Calculations on Ta4PtB2 (Cmmm, No. 65) with PBE yield a volume of 14.1 Å³/atom. With HSE06, we obtain for ordered PdBr0.4Cl1.6 (P-1, No. 2) a computed least direct gap of 2.05 eV. Calculations on Cs2BaOsO6 (Fm-3m, No. 225) with r2SCAN yield a density of 6.26 g/cm³, an energy above competing phases of -19 meV/atom and a cohesive energy of 4.68 eV/atom. Experiment gives WSi2 (tetragonal, I4/mmm) a formation enthalpy of -91.5 kJ/mol. With r2SCAN, we obtain for WSi2 (tungsten silicide) (P63/mmc, No. 194) (no spin) a formation energy of 0.54 eV/atom.